Q: What does HSE06-D3(BJ)//r2SCAN+rVV10 give for the reaction N-Zr(NEtMe)3* + N2H4 → N-Zr(NEtMe)2(NHNH2)* + HNEtMe (co-reactant's ligand exchange; following N-H* + Zr(NEtMe)4 → N-Zr(NEtMe)3* + HNEtMe; the grafted Zr is bonded to one NH and one NH2 of the surface) on β-Si3N4(0001) with NH2 at 6.0 × 10¹⁴ cm⁻² and NH at 6.0 × 10¹⁴ cm⁻² (cell area 1.50 nm²) (remark: not checked against measurements; includes a rearrangement of the surface)?
A: The reactant adsorption energy (negative if bound) is -0.80 eV.

Task: estimate the HSE06-D3(BJ)//r2SCAN+rVV10 result for the reaction O-B(OMe)2* + H2O → O-B(OH)(OMe)* + MeOH (co-reactant's ligand exchange; following O-H* + B(OMe)3 → O-B(OMe)2* + MeOH; the grafted B is bonded to one O of the surface) on α-cristobalite SiO2(101) with 4.9 single silanols per nm² (1.63 nm² cell) (remark: not checked against measurements).
Answer: reactant adsorption energy (negative if bound) -0.74 eV, E(separated products) − E(separated reactants) 0.29 eV, net energy change from isolated reactants to isolated products at the most favorable site examined 0.04 eV, ΔE (separated reactants → adsorbed products, before desorption) -0.43 eV and desorption energy E_des of the gaseous product 0.72 eV

Task: estimate the r2SCAN+rVV10 result for the etch step (*Ge)(*GeH)2GeH + H2(g) → (*GeH)2GeH2 + *GeH (H2 breaking the Ge-Ge back bond) on H-terminated Ge(110) (one H per surface Ge atom) (cell area 1.36 nm²) (remark: not checked against measurements).
Answer: reactant adsorption energy (negative if bound) -0.03 eV and ΔE (separated reactants → product) 0.61 eV

Task: estimate the r2SCAN+rVV10 result for the reaction SiHCl3(g) → SiCl3* + H* (dissociative adsorption) at facing atoms of two dimer rows (bare Si and bare Si) on clean Si(001)-2×1 (2.36 nm² cell) (remark: not checked against measurements; a bare dimer is flat rather than buckled in some state).
Answer: reactant adsorption energy (negative if bound) -0.43 eV and product energy relative to the isolated reactants -2.24 eV